When gaseous Mo(PMe3) (name: (trimethylphosphine)molybdenum) is calculated with ωB97M-V//ωB97X-D3(BJ) (remark: not checked against measurements; a ground state's spin is unsure), the electron affinity (adiabatic, anion in loosely held pieces) is 0.44 eV.
When gaseous AlMe2(PH3) (name: dimethyl(phosphine)aluminium) is calculated with CCSD(T)//ωB97X-D3(BJ) (remark: not checked against measurements), the electron affinity (adiabatic, anion in loosely held pieces) is 0.72 eV and the vertical detachment energy (VDE) of the anion as a loosely bound fragment complex is 1.33 eV.
When gaseous WEt5 (name: pentaethyltungsten) is calculated with ωB97M-V//ωB97X-D3(BJ) (remark: not checked against measurements), the electron affinity (adiabatic, anion rearranged) is 1.03 eV.
We ran ωB97M-V//ωB97X-D3(BJ) on gaseous La(iPr)2 (name: diisopropyllanthanum) (remark: not checked against measurements) and found that its adiabatic electron affinity (AEA) is 0.50 eV.
When gaseous Ta(O)Me (name: methyloxotantalum) is calculated with ωB97M-V//ωB97X-D3(BJ) (remark: not checked against measurements; spin-contaminated; lacks much of the ion's spin-orbit lowering), the adiabatic electron affinity (AEA) is 1.25 eV.
When gaseous V(SMe)3 (name: tris(methanethiolato)vanadium) is calculated with ωB97M-V//ωB97X-D3(BJ) (remark: not checked against measurements), the electron affinity (adiabatic, anion rearranged) is 2.01 eV.
We ran PBE0-D3(BJ)//ωB97X-D3(BJ) on gaseous CuO (name: copper monoxide) and found that its adiabatic electron affinity (AEA) is 1.41 eV.
When gaseous Ni(CO)3(PMe3) (name: tricarbonyl(trimethylphosphine)nickel) is calculated with B2GP-PLYP-D3(BJ)//ωB97X-D3(BJ) (remark: not checked against measurements; the double hybrid and the other functionals disagree; spin-contaminated; the ion is at best metastable; a dipole-bound anion wouldn't show in this basis), the electron affinity (adiabatic, anion in loosely held pieces) is -0.83 eV.
We ran B2GP-PLYP-D3(BJ)//ωB97X-D3(BJ) on gaseous ZrH3 (name: zirconium trihydride) (remark: this method's mean absolute error is over its lab check's limit; a ground state's spin is unsure) and found that its adiabatic electron affinity (AEA) is 0.63 eV.
When gaseous Te(NiPr2) (name: (diisopropylamido)tellurium) is calculated with ωB97M-V//ωB97X-D3(BJ) (remark: not checked against measurements), the adiabatic electron affinity (AEA) is 1.52 eV.
When gaseous MgCp(OtBu) (name: (tert-butoxo)(cyclopentadienyl)magnesium) is calculated with PBE0-D3(BJ)//ωB97X-D3(BJ) (remark: not checked against measurements; the ion is at best metastable), the adiabatic electron affinity (AEA) is 0.14 eV and the negative-ion vertical detachment energy is 0.90 eV.
When gaseous LaCl2(PMe3) (name: dichloro(trimethylphosphine)lanthanum) is calculated with ωB97M-V//ωB97X-D3(BJ) (remark: not checked against measurements; a ground state's spin is unsure), the adiabatic electron affinity (AEA) is 0.62 eV.
We ran B2GP-PLYP-D3(BJ)//ωB97X-D3(BJ) on gaseous Ru(CO)3(NCMe) (name: (acetonitrile)tricarbonylruthenium) (remark: not checked against measurements; the ion may have a lower form) and found that its electron affinity (adiabatic, anion rearranged) is 1.06 eV.
We ran PBE0-D3(BJ)//ωB97X-D3(BJ) on gaseous Fe(acac)3 (name: tris(acetylacetonato)iron) and found that its adiabatic electron affinity (AEA) is 1.76 eV.
When gaseous BH(tBu)2 (name: bis(tert-butyl)borane) is calculated with PBE0-D3(BJ)//ωB97X-D3(BJ) (remark: not checked against measurements; more diffuse functions might bind the anion more; the ion is at best metastable), the adiabatic electron affinity (AEA) is -0.18 eV and the negative-ion vertical detachment energy is 0.20 eV.
We ran PBE0-D3(BJ)//ωB97X-D3(BJ) on gaseous CrCp (name: (cyclopentadienyl)chromium) and found that its adiabatic electron affinity (AEA) is 0.94 eV.